Simulation summary

Task: estimate the PBEsol ΔSCF on HSE06 geometries result for the mean line of the regular Si atoms inside the amorphous SiO2 in a stack of SiO2 on the polar faces of 4H-SiC (model 4) (remark: one small model of the interface; the frozen core made Si's shifts 12% too large in test molecules; includes this model's interface dipole).
Answer: ΔBE(Si 2p) vs. the 4H-SiC interior mean 2.66 eV

Q: What does PBEsol ΔSCF on HSE06 geometries give for a Si atom (bonded to 4 O at 1.58 to 1.62 Å; 6.0 Å from the defect's centre; 3.4 Å into the amorphous SiO2 from the interface) at interstitial O (charge 0; 6.2 Å into the amorphous SiO2 from the interface) in a stack of (100)-oriented orthorhombic HfO2 on amorphous SiO2 (remark: atoms' shifts narrowly missed their lab check; one small model of the interface; the frozen core made Si's shifts 12% too large in test molecules)?
A: The ΔEB(Si 2p) relative to the same atom in the defect-free system is 0.00 eV, the Si 2p binding-energy shift excluding final-state screening, vs. the same atom with no defect is 0.00 eV and the screening part of the defect-induced Si 2p core-level shift (same atom, with vs. without the defect) is 0.00 eV.